{"formula": "Mg2Cd2Hg4Te7Se", "sg": "I4mm", "xc": "PBEsol", "remark": "doubtful: the cell and its end members may not have kept one structure", "energy of mixing from MgCdHg2Te4 and MgCdHg2Se4 in the P4mm structure [meV/atom]": 15.05}
{"formula": "Mg2Cd2Hg4Te3Se5", "sg": "I4mm", "xc": "PET-OMat-S (machine-learned potential)", "remark": "doubtful: the cell and its end members may not have kept one structure", "energy of mixing from MgCdHg2Te4 and MgCdHg2Se4 in the P4mm structure [meV/atom]": 36.25}